Rb3Au2TlBi2 (space group Pm)
functional: HSE06 hybrid DFT
computed smallest valence-to-conduction band separation at the same k-point: 1.07 eV
computed band gap with SOC: 0.10 eV
computed minimum direct band gap with spin-orbit coupling: 0.84 eV

Ag1 Hf4 Pt1 (space group No. 123)
functional: r2SCAN meta-GGA
bulk modulus K: 138 GPa

Ba3 In1 Pd1 (space group No. 12)
functional: r2SCAN meta-GGA
elastic stiffness constant C46: -2.3 GPa

C16H34Cu2N8O2PtS4 (space group No. 2)
functional: r2SCAN+rVV10 shifted to the HSE06 gap
RI at 589 nm (vibration direction 35° from b): 1.68
n (λ = 589 nm, E at 49° to c): 1.88
589 nm refractive index along an indicatrix axis inclined at 26° to a: 1.90

Ba2 Ir7 O18 (space group No. 2)
functional: r2SCAN meta-GGA
average partial charge on barium by Bader partitioning: 1.68 e
average partial charge on iridium by Bader partitioning: 1.93 e
average partial charge on oxygen by Bader partitioning: -0.94 e

Eu1 F6 Rh1 (space group No. 225)
functional: r2SCAN meta-GGA
shortest Rh–F bond length: 1.96 Å
shortest Eu–F bond length: 2.24 Å

C10H4Ba2O9 (space group No. 15)
functional: r2SCAN+rVV10
mean Bader basin volume V_Bader of Ba: 24.2 Å^3
mean Bader basin volume V_Bader of H: 3.8 Å^3
mean Bader basin volume V_Bader of C: 7.4 Å^3
mean Bader basin volume V_Bader of O: 15.4 Å^3

DyAl2Si2 (space group P-3m1)
functional: r2SCAN meta-GGA
DOS at the Fermi level: 0.30 per eV per atom

ZnFeO(BO3) (space group Pmc21)
functional: r2SCAN+U
spacing between the uppermost valence band and the next one of like spin: 0.00 eV

Cr1 Se3 Sn1 (space group No. 11)
functional: r2SCAN+rVV10
chromium 3d occupation number per atom: 4.7
normalized first moment of the occupied Cr 3d projected density of states about EF: -2.45 eV
tin 5s occupation number per atom: 1.6
normalized first moment of the occupied Sn 5s projected density of states about EF: -6.79 eV
tin 5p occupation number per atom: 1.9
selenium 4p occupation number per atom: 4.5

MnPd6Ga5 (space group Cmmm)
functional: r2SCAN meta-GGA
mean Bader basin volume V_Bader of Mn: 11.1 Å^3
mean Bader basin volume V_Bader of Pd: 17.1 Å^3
mean Bader basin volume V_Bader of Ga: 12.3 Å^3

Sr2Ca3Ge4 (space group P21/c)
functional: r2SCAN meta-GGA
shortest Ge–Ge bond length: 2.52 Å
shortest Ca–Ge bond length: 3.06 Å
shortest Sr–Ge bond length: 3.23 Å

In2Zr3OF12 (space group R-3m)
functional: r2SCAN meta-GGA
bulk modulus of elasticity: 50.9 GPa

TlFe2PdBr8 (space group Cm)
functional: r2SCAN+U+rVV10
average partial charge on thallium by Bader partitioning: 0.73 e
average partial charge on iron by Bader partitioning: 1.29 e
average partial charge on palladium by Bader partitioning: 0.66 e
average partial charge on bromine by Bader partitioning: -0.50 e

Cr2 Ni9 V1 (space group No. 123)
functional: r2SCAN meta-GGA
Im ε_inter at ħω = 0.5 eV: 113
Im ε_inter at ħω = 0.75 eV: 66
Im ε_inter at ħω = 1 eV: 47
Im ε_inter at ħω = 1.25 eV: 44
Im ε_inter at ħω = 1.5 eV: 42
Im ε_inter at ħω = 2 eV: 38

Mn1 Mo4 Si3 (space group No. 140)
functional: r2SCAN meta-GGA
average partial charge on molybdenum by Bader partitioning: 0.34 e
average partial charge on manganese by Bader partitioning: 0.34 e
average partial charge on silicon by Bader partitioning: -0.56 e